DFT results

Within PBEsol, rhombohedral ordered Sr2PBr0.5I0.5 (space group R-3m, no. 166) is found to have a static dielectric constant ε_0 of 12.1.
Within r2SCAN, Mg3S2Se (space group R3m) is found to have a static dielectric constant ε_0 of 6.5.
trigonal ordered CdSe0.5Te0.5 (space group P3m1, no. 156) was studied in r2SCAN+D3(BJ) (remark: doubtful), where its static dielectric constant ε_0 equals 10.2.
Within r2SCAN, tetragonal SnHgK2Se4 (space group I-42m, no. 121) (at 1 GPa) is found to have a static dielectric constant ε_0 of 10.5.
tetragonal AgLa2LiO2Se2 (space group P-4m2, no. 115) was studied in PBEsol, where its static dielectric constant ε_0 equals 18.6.
rhombohedral BiZn3Ca3As2H3 (space group R3, no. 146) was studied in PBEsol (remark: doubtful), where its static dielectric constant ε_0 equals 21.9.
rhombohedral ordered AlAs0.5P0.5 (space group R3m, no. 160) was studied in PBEsol, where its static dielectric constant ε_0 equals 11.0.
orthorhombic aluminum arsenate (space group Cmmm, no. 65) was studied in r2SCAN, where its static dielectric constant ε_0 equals 11.6.
orthorhombic AgCs2As (space group Cmcm, no. 63) (+1.5% biaxial strain in the (001) plane) was studied in r2SCAN, where its static dielectric constant ε_0 equals 11.7.
Within r2SCAN, cubic PdSrF6 (space group Fm-3m, no. 225) is found to have a static dielectric constant ε_0 of 4.2.
Within PBEsol, tetragonal AlKGeO4 (space group I-4, no. 82) is found to have a static dielectric constant ε_0 of 5.9.
Within PBEsol, tetragonal Al2AgLiS4 (space group I-4, no. 82) is found to have a static dielectric constant ε_0 of 7.6.